LDA run on CuAl₄GaO₈ (R3m, No. 160) (remark: doubtful) finished: hole mass (harmonic mean over directions) = 6.038 m_e
r²SCAN run on InGa₄AsN₃Sb (Cm, No. 8) finished: density of states within about 0.4 eV of the Fermi level = 0.105 states/eV per atom, energy of mixing from InGa4As4Sb and InGa4N4Sb in the Cm structure = 103.8 meV/atom